Crystal; Space group; Functional; Result
LaScPd2Ga2; P-3m1; MACE-MPA-0 (machine-learned potential); bulk modulus 75 GPa
tetragonal LaPbO; P4/nmm; BEEF-vdW; volume 25.1 Å³ per atom